Simulation summary

Ag3Pt5 (Amm2) / EAM (force field) / lowest zone-centre optic mode frequency (negative when imaginary): 67.17 cm^-1